According to r2SCAN, Fe on the In site (Fe_In) in ordered In0.5Al0.5P (P-4m2, No. 115) has a QTAIM charge of the Fe atom with the defect in the 0 charge state of 0.96 e and a QTAIM charge of the Fe atom with the defect in the -1 charge state of 0.82 e.